{"compound": "V5BGe3", "space_group": "P63/mcm", "system": "Ga substituting for B, 1 in 4", "method": "DFT (r2SCAN)", "density of states within about 0.4 eV of the Fermi level [states/eV per atom]": 0.705}
{"compound": "triclinic Cd3Zn3S4Se2", "space_group": "P1", "system": "neutral vacancy on the Cd sublattice (V_Cd) (next to 2 S and 2 Se), 36-atom cell", "method": "PBEsol+D3", "remark": "doubtful: the moment doesn't fit the electron count, so bands are partly filled on this k-mesh", "theoretical widest gap near the Fermi level [eV]": 1.267, "theoretical gap between filled and empty levels [eV]": 0.000}
{"compound": "monoclinic Ag2AuGaF6", "space_group": "C2/m", "method": "SevenNet-l3i5 (machine-learned potential)", "lowest optical phonon at the zone centre (negative if imaginary) [cm⁻¹]": 36.73}
{"compound": "K2CdCl4", "space_group": "C2/m", "system": "(100) surface, 11.5 Å film", "method": "r²SCAN+D3(BJ)", "electron affinity [eV]": 2.02}
{"compound": "monoclinic Cd3Zn5S5Se3", "space_group": "Pm", "system": "Se-site I (I_Se) (next to 3 Cd and 1 Zn), 1 in 6", "method": "r²SCAN+rVV10", "substitution energy [eV]": 1.80}
{"compound": "tetragonal Ba4SnF10", "space_group": "I4/m", "method": "vdW-DF-cx", "theoretical smallest direct gap [eV]": 4.980}
{"compound": "monoclinic Ba3Zn2Ge4", "space_group": "C2/m", "method": "DFT (r2SCAN)", "density of states within about 0.2 eV of the Fermi level [states/eV per atom]": 0.234}
{"compound": "monoclinic Ca2Li8AsP3", "space_group": "Pm", "method": "DFT (r2SCAN)", "energy of formation [eV/atom]": -0.99}
{"compound": "chalcopyrite copper gallium sulfide", "system": "S-site Bi (Bi_S), 1 in 16", "method": "DFT (LDA)", "remark": "doubtful", "net spin moment of the cell [μB]": 0.000, "largest spin moment on one atom [μB]": 0.000}
{"compound": "triclinic AgSbS2 (silver antimony sulfide)", "space_group": "P-1", "system": "Ag-site Mn (Mn_Ag) (2-fold site), 1 in 8", "method": "hybrid DFT (HSE06)", "remark": "doubtful: it includes the strain energy of another functional's geometry", "substitution energy [eV]": -0.48}
{"compound": "tetragonal Sc4TiIn5(110) surface", "space_group": "P4/mmm", "system": "8.8 Å film", "method": "PET-OMat-S (machine-learned potential)", "surface energy [J/m2]": 0.94}
{"compound": "trigonal Ru5RhPt2", "space_group": "P3m1", "method": "DFT-PBEsol", "lowest optical phonon at the zone centre (negative if imaginary) [cm⁻¹]": 36.99}
{"compound": "monoclinic TiPt2CuAl2", "space_group": "P2/m", "system": "neutral vacancy on the Al sublattice (V_Al) (next to 2 Al, 2 Cu, 4 Pt and 2 Ti), 36-atom cell", "method": "r²SCAN+SOC", "density of states within about 0.4 eV of the Fermi level [states/eV per atom]": 0.498}
{"compound": "rhombohedral CdZn3SeTe3", "space_group": "R3m", "system": "Cd-site In (In_Cd), 1 in 4", "method": "DFT-PBEsol", "substitution energy [eV]": 0.97}
{"compound": "NiCu", "space_group": "R-3m", "method": "PBEsol+DMFT", "largest lasting moment of a d shell in the paramagnet [μB]": 0.282, "largest instantaneous moment of a d shell [μB]": 1.020, "mass enhancement of the quasiparticles": 2.123}
{"compound": "PdZn5", "space_group": "Amm2", "method": "PET-OMat-S (machine-learned potential)", "energy of formation [eV/atom]": -0.21}
{"compound": "rhombohedral Te4O9", "space_group": "R-3", "system": "Te-site Pb (Pb_Te) (6-fold site), 1 in 8", "method": "PBE0", "theoretical widest gap near the Fermi level [eV]": 2.052, "theoretical gap between filled and empty levels [eV]": 0.904, "net spin moment of the cell [μB]": 1.987, "largest spin moment on one atom [μB]": 0.217}
{"compound": "orthorhombic Na4CuAgCl6", "space_group": "Cmmm", "method": "DFT (r2SCAN)", "remark": "doubtful", "hole mass (harmonic mean over directions) [m_e]": 2.430}
{"compound": "monoclinic Au2CuAgS8", "space_group": "P2", "method": "DFT (r2SCAN)", "energy of formation [eV/atom]": -0.09}
{"compound": "tetragonal Ta3Mo3C4(110) surface", "space_group": "P4mm", "system": "8.8 Å film", "method": "SG4", "work function [eV]": 3.86}
{"compound": "trigonal IrSF", "space_group": "P3m1", "system": "free-standing 2D crystal, 2 layers", "method": "r²SCAN+D3(BJ)", "cleavage energy [J/m2]": 0.50}
{"compound": "LiAgSO4", "space_group": "I-4", "method": "DFT (r2SCAN)", "lattice constant a [Å]": 5.079, "lattice constant c [Å]": 7.496}
{"compound": "IrIn2BiO8", "space_group": "Cmmm", "system": "(010) surface, 10.4 Å film", "method": "hybrid DFT (HSE06)", "remark": "not the ground state", "net moment [μB/atom]": 0.17}
{"compound": "triclinic Ge3Sb2Se3Te3", "space_group": "P1", "system": "neutral O interstitial (O_i), 33-atom cell", "method": "rVV10", "density of states within about 0.4 eV of the Fermi level [states/eV per atom]": 0.289}